DFT results

formula & symmetry & case & functional & remark & result \\
\hline
LuYTa$_{2}$O$_{8}$ & C2 & N$_{O}$ center (site 1 of 4), with 12.5% nitrogen & DFT-PBE & - & net spin magnetisation per cell 1 μ_B; maximum atom-resolved spin moment 0.784 μ_B \\
In$_{2}$GaAlP$_{4}$ & P3m1 & Ge$_{Al}$ center, 1-in-4 replacement & DFT-PBE & doubtful: the moment doesn't fit the electron count, so bands are partly filled on this k-mesh & net spin magnetisation per cell 0.666 μ_B; maximum atom-resolved spin moment 0.085 μ_B \\
K2TaNbO6 & P4mm & neutral O vacancy (next to 1 Nb), 30-atom cell & DFT-PBE & doubtful: the moment doesn't fit the electron count, so bands are partly filled on this k-mesh & net spin magnetisation per cell 0.922 μ_B; maximum atom-resolved spin moment 0.157 μ_B \\
LiBaP & P31m & Ge substituting for P (next to 3 Ba and 6 Li), 1 in 9 & r²SCAN+rVV10 & - & net spin magnetisation per cell 0.926 μ_B; maximum atom-resolved spin moment 0.247 μ_B \\
α-Si$_{3}$N$_{4}$ & - & neutral N$_{i}$ center, periodic cell with 28 atoms & WC & - & net spin magnetisation per cell 1 μ_B; maximum atom-resolved spin moment 0.239 μ_B \\
InAlN$_{2}$ & P3m1 & neutral V$_{In}$ center (site 1 of 3), periodic cell with 36 atoms & DFT-r2SCAN & - & net spin magnetisation per cell 3 μ_B \\
Al$_{2}$AsSb & R3m & Sn$_{Al}$ center (next to 3 As and 1 Sb), 1-in-14 replacement & mBJ & doubtful & net spin magnetisation per cell 0.250 μ_B; maximum atom-resolved spin moment 0.030 μ_B \\
C & - & P$_{C}$ center in a sheet, with 3.12% phosphorus & PW91 & - & net spin magnetisation per cell 0.999 μ_B; maximum atom-resolved spin moment 0.138 μ_B \\
CdHgZnS$_{3}$ & P3m1 & neutral V$_{Cd}$ center (site 2 of 2), periodic cell with 36 atoms & DFT-PBE & doubtful: the moment doesn't fit the electron count, so bands are partly filled on this k-mesh & net spin magnetisation per cell 1.544 μ_B; maximum atom-resolved spin moment 0.191 μ_B \\
Ca$_{3}$GeO & Imma & neutral H$_{i}$ center, periodic cell with 30 atoms & DFT-PBEsol & doubtful & net spin magnetisation per cell 0.220 μ_B; maximum atom-resolved spin moment 0.020 μ_B \\
Al$_{3}$GaP$_{4}$ & P$\bar{4}$3m & Ge$_{Ga}$ center, 1-in-4 replacement & DFT-HSE06 & doubtful & net spin magnetisation per cell 0.250 μ_B; maximum atom-resolved spin moment 0.005 μ_B \\
AlN & - & neutral V$_{Al}$ center, periodic cell with 36 atoms & SCAN & - & net spin magnetisation per cell 3 μ_B; maximum atom-resolved spin moment 0.467 μ_B \\
YAlO$_{3}$ & R32 & Ge$_{Al}$ center, 1-in-8 replacement & DFT-r2SCAN & - & net spin magnetisation per cell 1 μ_B; maximum atom-resolved spin moment 0.187 μ_B \\
wurtzite BeO & P63mc & neutral F interstitial, 36-atom cell & DFT (LDA) & - & net spin magnetisation per cell 1 μ_B; maximum atom-resolved spin moment 0.544 μ_B \\
YPtSb & F$\bar{4}$3m & vanadium-on-yttrium substitution, with 25% vanadium & DFT-r2SCAN & - & net spin magnetisation per cell 1.997 μ_B; maximum atom-resolved spin moment 2.074 μ_B \\
tetragonal PbTiO$_{3}$ & - & F$_{O}$ center (next to 2 Ti), 1-in-18 replacement & DFT-PBEsol & doubtful & net spin magnetisation per cell 0.333 μ_B; maximum atom-resolved spin moment 0.069 μ_B \\
Sc2InGaO6 & R3 & Cd substituting for Ga, 1 in 4 & DFT-PBEsol & - & net spin magnetisation per cell 0.998 μ_B; maximum atom-resolved spin moment 0.108 μ_B \\
Al4Te2SeS & P3m1 & Sn substituting for Al (site 2 of 4), 1 in 16 & PBE+D3(BJ) & doubtful & net spin magnetisation per cell 0.093 μ_B; maximum atom-resolved spin moment 0.010 μ_B \\
ZnSiN$_{2}$ & P3m1 & Sb$_{Si}$ center, +1.2% biaxial strain in the (0001) plane (indexed on the ordered cell), 1 in 9 & DFT-PBE & - & net spin magnetisation per cell 0.906 μ_B; maximum atom-resolved spin moment 0.152 μ_B \\
Ba$_{2}$MnO$_{3}$ & C2/c & Cr$_{Mn}$ center, 1-in-4 replacement & BLYP & not the ground state & net spin magnetisation per cell 19 μ_B; maximum atom-resolved spin moment 4.195 μ_B \\
ε-GaTe & P$\bar{6}$m2 & Zn$_{Ga}$ center (site 1 of 2), 1-in-16 replacement & PBE+D3(BJ) & doubtful: the moment doesn't fit the electron count, so bands are partly filled on this k-mesh & net spin magnetisation per cell 0.515 μ_B; maximum atom-resolved spin moment 0.018 μ_B \\
InAl$_{2}$P$_{3}$ & P3m1 & neutral Al$_{P}$ center (next to 1 Al and 3 In), periodic cell with 24 atoms & DFT-r2SCAN & doubtful & net spin magnetisation per cell 0.010 μ_B \\
Y$_{2}$ScInN$_{4}$ & R3m & neutral V$_{Y}$ center (site 1 of 2), periodic cell with 32 atoms & DFT-PBE & doubtful & net spin magnetisation per cell 0.294 μ_B; maximum atom-resolved spin moment 0.113 μ_B \\
Si$_{9}$Ge$_{3}$N$_{16}$ & P1 & neutral V$_{N}$ center (site 7 of 16), periodic cell with 28 atoms & DFT (LDA) & - & net spin magnetisation per cell 0.999 μ_B; maximum atom-resolved spin moment 0.230 μ_B \\
YSc$_{2}$N$_{3}$ & C2/m & Si$_{N}$ center (site 1 of 2), 1-in-15 replacement & DFT-PBE & doubtful & net spin magnetisation per cell 0.107 μ_B; maximum atom-resolved spin moment 0.018 μ_B \\
Hf$_{3}$ZrS$_{8}$ & P$\bar{3}$m1 & neutral H$_{i}$ center, periodic cell with 36 atoms & PBE+D3(BJ) & doubtful & net spin magnetisation per cell 0.348 μ_B; maximum atom-resolved spin moment 0.056 μ_B \\
Ga$_{2}$TeSe & P6$_{3}$mc & P$_{Se}$ center, 1-in-8 replacement & revPBE+D3(BJ) & doubtful: the moment doesn't fit the electron count, so bands are partly filled on this k-mesh & net spin magnetisation per cell 0.555 μ_B; maximum atom-resolved spin moment 0.042 μ_B \\
Zn$_{2}$NCl & P3m1 & C$_{N}$ center, with 11.1% carbon and +2% equibiaxial strain parallel to (0001) in the ordered crystal's frame & DFT (LDA) & doubtful: the moment doesn't fit the electron count, so bands are partly filled on this k-mesh & net spin magnetisation per cell 0.556 μ_B; maximum atom-resolved spin moment 0.171 μ_B \\
SrZrN$_{2}$ & R$\bar{3}$m & neutral V$_{Sr}$ center, periodic cell with 28 atoms & DFT (LDA) & doubtful: the moment doesn't fit the electron count, so bands are partly filled on this k-mesh & net spin magnetisation per cell 1.294 μ_B; maximum atom-resolved spin moment 0.103 μ_B \\
LaSi2NbO8 & I-4m2 & In substituting for Si (site 2 of 2), 1 in 8 & DFT-PBEsol & doubtful: two programs disagree under PBEsol & net spin magnetisation per cell 0.323 μ_B \\
Ga$_{4}$TeSe$_{2}$S & P3m1 & P$_{S}$ center, 1-in-4 replacement & PBE+D3 & doubtful & net spin magnetisation per cell 0.175 μ_B; maximum atom-resolved spin moment 0.041 μ_B \\
Li5TiP3 & P-1 & neutral Li-on-Ti antisite, 36-atom cell & MS2 & doubtful: the moment doesn't fit the electron count, so bands are partly filled on this k-mesh & net spin magnetisation per cell 1.407 μ_B; maximum atom-resolved spin moment 0.211 μ_B \\